Computed values

a hydrogen-like model (on r2SCAN+rVV10's band mass) predicts that cadmium incorporated on the gallium sublattice in rhombohedral InGa₄Sb₅ in R3m, rhombohedral (remark: a hydrogen-like estimate) has a deepest defect energy level (above the VBM or below the CBM, whichever is closer) of 0.02 eV and a cadmium acceptor ionization energy of 0.02 eV.
a hydrogen-like model (on r2SCAN+rVV10's band mass) gives bismuth incorporated on the lead sublattice in orthorhombic PbS in Pnma, orthorhombic (remark: a hydrogen-like estimate) a deepest defect energy level (above the VBM or below the CBM, whichever is closer) of 0.00 eV and a dopant donor ionisation energy from the conduction-band edge of 0.00 eV.